Simulation summary

Calculations on HCOOH(ads) → CHOH(ads) + O(ads) on Mo(321) at a PhEt precoverage of 1.2 nm⁻² (1.67 nm² cell, PhEt: ethylbenzene) with rev-vdW-DF2 yield a O-C distance in the transition state (breaking bond) of 1.78 Å, a magnitude of the transition state's imaginary frequency (rigid slab) of 294 cm-1, a net Bader charge on the adsorbate in the transition state of -0.97 e and a zero-point correction to the forward barrier of -0.04 eV.